Calculated properties

We ran r2SCAN+rVV10 on orthorhombic SiCN (Pbcn, #60) and found that its mean atomic volume is 12.2 Å3/atom. We ran r2SCAN on orthorhombic Th2(CN2)N2 (Cmce, #64) and found that its magnetic moment per atom is 0.00 Bohr magnetons per atom.